DFT results

Compound & Space group & Case & Functional & Remark & Surface formation energy [J m⁻²] \\
\hline
In6N3PAs2 & P31m & (10-10) surface, 17.3 Å film & N12 & doubtful: it includes the strain energy of another functional's geometry & 0.02 \\
Hf6In5Sb & Cmmm & (010) surface, 13.2 Å film & PET-OMat-S (machine-learned potential) & - & 1.14 \\
tetragonal SnAg$_{2}$BeSe$_{4}$(100) surface & I$\bar{4}$, No. 82 & 14.7 Å thick film & DFT-r2SCAN & - & 0.75 \\
trigonal Ti$_{2}$WSiC$_{4}$(11$\bar{2}$0) surface & P3m1, No. 156 & 4.8 Å thick film & DFT-r2SCAN & - & 1.99 \\
monoclinic NbMo$_{2}$TiC$_{4}$(010) surface & C2/m, No. 12 & 7.7 Å thick film & WC & doubtful: it includes the strain energy of another functional's geometry & 3.31 \\
rhombohedral Co$_{3}$Fe$_{4}$(10$\bar{1}$1) surface & R$\bar{3}$m, No. 166 & 10.1 Å thick film & DFT-PBEsol & - & 3.06 \\
hexagonal Ni$_{5}$Mn(10$\bar{1}$0) surface & P$\bar{6}$2m, No. 189 & 14.8 Å thick film & DFT-HSE06 & doubtful: it includes the strain energy of another functional's geometry & 1.49 \\
BaPt2Ga2 & P4/nmm & (100) surface, 8.9 Å film & HISS & doubtful: it includes the strain energy of another functional's geometry & 0.77 \\
tetragonal Pd$_{2}$Ca$_{2}$Sr(100) surface & P4/mbm, No. 127 & 15.8 Å thick film & MACE-MPA-0 (machine-learned potential) & - & 0.55 \\
orthorhombic MgBaS$_{2}$(100) surface & Pnma, No. 62 & 14.3 Å thick film & PBEsol+D3(BJ) & doubtful: it includes the strain energy of another functional's geometry & 0.86 \\
Ga2Al3As4Sb & Imm2 & (010) surface, 8.2 Å film & r²SCAN+SOC & doubtful: it includes the strain energy of another functional's geometry & 0.74 \\
orthorhombic NbScP(010) surface & Pnma, No. 62 & 5.3 Å thick film & DFT-r2SCAN & - & 2.16 \\
Mg2SeTe & I-42d & (110) surface, 17.5 Å film & DFT-r2SCAN & - & 0.45 \\
tetragonal Pd$_{3}$CoFe$_{2}$(110) surface & P4/mmm, No. 123 & 11.2 Å thick film & DFT-r2SCAN & - & 1.89 \\
tetragonal Cu$_{5}$Ni$_{2}$Pt(100) surface & I4/mmm, No. 139 & 5.4 Å thick film & EAM (force field) & - & 1.89 \\
tetragonal Ni$_{2}$YSiP(100) surface & I4mm, No. 107 & 7.7 Å thick film & WC & doubtful: it includes the strain energy of another functional's geometry & 1.91 \\
orthorhombic La$_{3}$PSe$_{2}$(001) surface & Immm, No. 71 & 12.8 Å thick film & DFT-PBEsol & - & 0.83 \\
tetragonal ordered GaP$_{0.5}$Sb$_{0.5}$(110) surface & I$\bar{4}$2d, No. 122 & 16.3 Å thick film & DFT-r2SCAN & - & 0.71 \\
orthorhombic Al$_{8}$Ir$_{2}$V(001) surface & Immm, No. 71 & 16.6 Å thick film & MACE-MPA-0 (machine-learned potential) & - & 1.76 \\
tetragonal SnZr$_{2}$(100) surface & P4/nmm, No. 129 & 4.1 Å thick film & r²SCAN+rVV10 & - & 1.86 \\
Sc3In2Se6 & C2/m & (010) surface, 5.8 Å film & DFT-PBEsol & - & 0.89 \\
monoclinic NiCo$_{4}$(100) surface & C2/m, No. 12 & 10.6 Å thick film & MACE-MPA-0 (machine-learned potential) & - & 2.49 \\
tetragonal CaRbF$_{3}$(101) surface & P4/mbm, No. 127 & 14.5 Å thick film & DFT-HSE06 & - & 0.62 \\
NbRuP & Pnma & (001) surface, 10.7 Å film & r²SCAN+D3(BJ)-ATM & - & 3.02 \\